Computed values

1. Pb3SnSTe3 (R3m): r2SCAN density 7.488 g/cm³, mean distance to the nearest neighbour 3.136 Å, lattice constant a 4.492 Å, lattice constant c 43.98 Å, mean distance from the Sn site to its 6 nearest neighbours 3.177 Å
2. HfMg4Ge3O12 (P-1): PBEsol density 5.823 g/cm³, mean distance to the nearest neighbour 1.930 Å, lattice constant a 5.043 Å, lattice constant b 5.236 Å, lattice constant c 7.409 Å, mean distance from the Mg site to its 8 nearest neighbours 2.311 Å
3. Ga2InSbAs2 (Imm2): r2SCAN density 5.470 g/cm³, mean distance to the nearest neighbour 2.543 Å, lattice constant a 4.204 Å, lattice constant b 4.228 Å, lattice constant c 17.96 Å, mean distance from the Sb site to its 4 nearest neighbours 2.694 Å
4. Ba2TiMn3As4O2 (Fmmm): PBEsol (remark: not the ground state) density 6.285 g/cm³, mean distance to the nearest neighbour 2.387 Å, lattice constant a 7.802 Å, lattice constant b 8.085 Å, lattice constant c 13.72 Å, mean distance from Ti to its 2 nearest neighbours 1.973 Å